crystal  symmetry  functional  result
CsLiThSe3  Cmcm  r²SCAN+rVV10  magnitude of CQ(Li) 0.049 MHz; highest-frequency Li NQR line 0.028 MHz; Vzz at the Th nucleus -13.0 ×10²¹ V/m²; EFG asymmetry (Th) 0.91; magnitude of CQ(Th) 975 MHz; highest-frequency Th NQR line 262 MHz
CaRh2GaGe  I4mm  r²SCAN  magnitude of CQ(Ge) 17.3 MHz; highest-frequency Ge NQR line 2.89 MHz
Mg2ZrPd9  P4/mmm  r²SCAN  magnitude of CQ(Zr) 3.10 MHz; highest-frequency Zr NQR line 0.931 MHz
LaMgRh2Ga2  P-3m1  r²SCAN  magnitude of CQ(Mg) 8.18 MHz; highest-frequency Mg NQR line 2.45 MHz; Vzz at the Rh nucleus 2.18 ×10²¹ V/m²; EFG asymmetry (Rh) 0.00; Vzz at the Ga nucleus 3.45 ×10²¹ V/m²; EFG asymmetry (Ga) 0.00
TaVB4  P6/mmm  r²SCAN  magnitude of CQ(V) 1.39 MHz; highest-frequency V NQR line 0.291 MHz; Vzz at the B nucleus 0.18 ×10²¹ V/m²; EFG asymmetry (B) 0.01; magnitude of CQ(B) 0.178 MHz; highest-frequency B NQR line 0.089 MHz
Sc4CuAu2Zn  R-3m  r²SCAN  magnitude of CQ(Zn) 1.50 MHz; highest-frequency Zn NQR line 0.451 MHz
caesium hydride (CsH)  Cmcm  r²SCAN+rVV10  magnitude of CQ(H) 0.0010 MHz; highest-frequency H NQR line 0.0009 MHz
Cu2GeTe2S  Imm2  r²SCAN  magnitude of CQ(S) 22.0 MHz; highest-frequency S NQR line 11.4 MHz
scandium nickel borocarbide (ScNi2B2C)  I4/mmm  r²SCAN  magnitude of CQ(Ni) 11.3 MHz; highest-frequency Ni NQR line 5.64 MHz; Vzz at the B nucleus -1.47 ×10²¹ V/m²; EFG asymmetry (B) 0.00; magnitude of CQ(B) 1.45 MHz; highest-frequency B NQR line 0.723 MHz
CoSbF5  C2/c  r²SCAN+U  magnitude of CQ(Sb) 412 MHz; highest-frequency Sb NQR line 120 MHz
KNa2InF6  R3  r²SCAN  magnitude of CQ(In) 9.11 MHz; highest-frequency In NQR line 1.52 MHz
Ca2Mn(BO3)2  P-1  r²SCAN+U  magnitude of CQ(Mn) 24.4 MHz; highest-frequency Mn NQR line 7.07 MHz; Vzz at the B nucleus 2.69 ×10²¹ V/m²; EFG asymmetry (B) 0.11; magnitude of CQ(B) 2.64 MHz; highest-frequency B NQR line 1.32 MHz